Computed values

1. 3C-SiC (F-43m, No. 216), Er at the Si position: r2SCAN with HSE06 band edges (remark: this method missed its lab check; 4f levels left out) (+/0) level relative to the valence band maximum 0.50 eV, donor ionization energy (+/0) 1.72 eV, acceptor ionization energy (0/-) 1.09 eV, (0/-) level's depth below the conduction band minimum 1.14 eV; vs lab value: SiC (4H, P63mc): defect level above the valence band = 0.75 eV (for Er, donor, DLTS)